Task: estimate the r²SCAN result for Cr dopant at an Ti lattice site, cation-plane coherent TB on (111), in TiN (space group Fm$\bar{3}$m) (remark: not checked against measurements).
Answer: segregation energy (on the site nearest the fault plane, negative if bound) 0.763 eV, segregation energy (on the lowest site near the fault, negative if bound) -0.052 eV and change in the fault energy per 1% of sites (estimated for a dilute random solution) 12.4 mJ/m²

Task: estimate the LAK ΔSCF on r2SCAN geometries result for a Si atom (bonded to 3 O at 1.63 to 1.67 Å and 1 Si at 2.49 Å; 1.3 Å from the defect's centre; 4.4 Å into the amorphous SiO2 from the electrode's outer plane) at an O vacancy (3.8 Å into the amorphous SiO2 from the electrode's outer plane) in a stack of metal-insulator-metal stack (amorphous SiO$_{2}$, Ru(0001) electrodes, O excess of 1.1 atoms/nm²) (remark: atoms' shifts narrowly missed their lab check; one small model of the interface; the oxide's binding energies are probably too high).
Answer: core-level Si 2p binding energy (from the Fermi level, calibrated to one measured line) 102.81 eV

Q: What does PBE0-D3(BJ)/SMD//B3LYP-D4 give for the cleavage of the Si–N bond of the silicon nitride cluster model Si(NHSiH$_{3}$)$_{3}$-NH$_{2}$ by HF in aqueous solution (3 further explicit waters, etchant at 1 mol/L, associative path) (remark: this method missed its lab check; ωB97M-V's Si-N barriers are far below those from measured etch rates)?
A: The Gibbs energy barrier at 25 °C (largest rise from the reactants or any minimum reached first) is 25.5 kJ/mol and the log10 of the Eyring rate per bond in s⁻¹ (25 °C, 1 mol/L of etchant) is 8.3.

Task: estimate the r2SCAN+rVV10 result for PCl$_{3}$/NiAl(110), clean surface (coverage 1.08 per nm², intact) (remark: at best metastable, as a reacted form is lower in r2SCAN+rVV10).
Answer: deformation energy of the surface 0.23 eV, deformation energy of the adsorbate 0.03 eV, interaction energy of the deformed adsorbate and surface -1.57 eV, nonlocal dispersion term of the adsorption energy -0.39 eV, zero-point energy change on adsorption 0.02 eV and highest harmonic wavenumber of the adsorbate 482 cm-1

Task: estimate the PBEsol result for CrB-type MoB (remark: not checked against measurements).
Answer: squared Drude plasma energy (along a) 37.8 eV², squared Drude plasma energy (along b) 45.7 eV² and squared Drude plasma energy (along c) 56.7 eV²

Task: estimate the HSE06 on r2SCAN geometries result for interstitial Ni at the 90° Shockley partial in Si (space group Fd-3m) (Burgers vector 1/6⟨112⟩, line along ⟨110⟩, glide plane (111), core structure: glide set, with the double-period reconstruction, one defect per 15.4 Å of line) (remark: the same calculation in r2SCAN missed its lab check).
Answer: binding energy to the dislocation (positive if they attract, charge 0) 0.58 eV

Q: What does ωB97X-D3(BJ) give for gaseous AlMe2(GeH3)⁺ (doublet, cation of: (germyl)dimethylaluminium)?
A: The Hirshfeld charge on the Al atom is 0.69 e, the Hirshfeld charge on each methyl ligand is -0.04 e, the Hirshfeld charge on the germyl ligand is 0.38 e, the Hirshfeld spin population on the Al atom is 0.23, the Hirshfeld spin population on each methyl ligand is 0.08 and the Hirshfeld spin population on the germyl ligand is 0.62.

Task: estimate the r2SCAN+rVV10//rev-vdW-DF2 result for the reaction Ir(acac)* → Ir(CH3C(O)CHC(CH2)O)* + H* on Al/Ir-terminated IrAl(110) (acac: acetylacetonate) (remark: this method puts whole depositions too far uphill).
Answer: reaction energy (each species adsorbed separately) -0.35 eV

Task: estimate the HSE06 on r2SCAN geometries result for an O atom (bonded to 4 In; 2.65 Å from the defect) at interstitial H (charge +1; as a hydroxyl; nearest metals In at 2.5 Å, In at 2.7 Å, In at 2.8 Å, In at 2.8 Å and In at 2.9 Å) in a-InZnO (In:Zn = 5:1) (remark: such values missed their lab check; a learned potential made the glass).
Answer: quadrupole coupling C_Q of ¹⁷O -2.01 MHz

Task: estimate the r2SCAN+rVV10 on r2SCAN geometries result for an added Al atom in a-Na$_{2}$Si$_{2}$O$_{5}$ (charge +1, Fermi level at mid-gap, mean over cells' lowest sites) (remark: not checked against measurements; a learned potential made the glass; charge or spin leaves the guest in some cells).
Answer: solution energy (against bulk Al) -1.51 eV and solution energy (against a free Al atom) -5.25 eV

Task: estimate the PBE0-D3(BJ) result for the gas-phase reaction SiF3(NiPr2) → SiF3(NHiPr) + propene.
Answer: magnitude of the transition state's imaginary frequency 1794 cm-1, C-H distance in the transition state (breaking bond) 1.297 Å, N-C distance in the transition state (breaking bond) 2.202 Å and N-H distance in the transition state (forming bond) 1.466 Å

Q: What does r2SCAN+rVV10 give for a surface Ru atom (bonded to 9 Ru, and to C of the adsorbate; 0.2 Å above the adsorbate-free surface's top heavy atom) beside intact adsorbed 1,3-dimethylimidazol-2-ylidene on pristine Ru(0001) (coverage 0.99 per nm²)?
A: The shortest bond length Ru-Ru is 2.69 Å, the longest bond length Ru-Ru is 2.76 Å and the bond length Ru-C (to the adsorbate) is 2.12 Å.